DFT results

## Y3RhPd2InSn2 [Amm2], (110) surface plane, t_film = 3.6 Å
DFT-PBEsol results
remark: doubtful
N(E) within ~0.2 eV of E_F: 0.756 states/eV per atom

## CuAs2Se [P3m1]
r2SCAN+D3(BJ) results
N(E) within ~0.2 eV of E_F: 0.391 states/eV per atom
mean Fermi speed: 5.618 10⁵ m/s

## YSc2Pd4Zn [R-3m], (11-20) surface plane, t_film = 6.8 Å
HISS results
N(E) within ~0.2 eV of E_F: 0.469 states/eV per atom

## BaZn2Al5 [Immm], (100) surface plane, t_film = 10.6 Å
r2SCAN+D3(BJ)+SOC results
N(E) within ~0.2 eV of E_F: 0.345 states/eV per atom

## ThSe [Pm-3m]
DFT (r2SCAN) results
N(E) within ~0.2 eV of E_F: 0.422 states/eV per atom
mean Fermi speed: 6.751 10⁵ m/s

## Pd13Si2 [P-1], (100) surface plane, t_film = 9.7 Å
DFT (r2SCAN) results
N(E) within ~0.2 eV of E_F: 0.798 states/eV per atom

## SrAu2AgZn2 [P-3m1], (10-10) surface plane, t_film = 15.4 Å
hybrid DFT (HSE06) results
N(E) within ~0.2 eV of E_F: 0.324 states/eV per atom

## CaMgIn [Pnma], (100) surface plane, t_film = 7.7 Å
hybrid DFT (HSE06) results
N(E) within ~0.2 eV of E_F: 0.471 states/eV per atom

## Ca3La4, (101)-oriented film, t_film ≈ 11 Å, surface ∥ parent {771}_cubic, outermost Ca → Li
BLYP results
N(E) within ~0.2 eV of E_F: 1.391 states/eV per atom

## Ta3W, (110)-oriented film, ~9 Å thick, outermost W replaced by Mo
DFT-PBEsol results
N(E) within ~0.2 eV of E_F: 0.954 states/eV per atom

## LaPdGaAl2 [Imm2]
r2SCAN+SOC results
N(E) within ~0.2 eV of E_F: 0.438 states/eV per atom

## YbIr, (110)-oriented film, ~12 Å thick, outermost Ir replaced by Pd
DFT-PBEsol results
remark: doubtful
N(E) within ~0.2 eV of E_F: 0.457 states/eV per atom